Computed values

r2SCAN+rVV10 gives a surface Ir atom (bonded to 9 Ir, and to O of the adsorbate; 1.2 Å below the adsorbate-free surface's top heavy atom; one of 2 alike) beside reacted Si(OEt)4 (split into C6H15O3Si (on Ir and O) and C2H5O (on Ir)) on Ir(111), with a quarter layer of O in fcc hollows (2×2) (coverage 0.98 per nm²) (remark: other products may be lower) a minimum bond distance r_min(Ir–Ir) of 2.66 Å, a maximum Ir–Ir bond length of 2.79 Å and an Ir–O bond length to the adsorbate of 2.20 Å.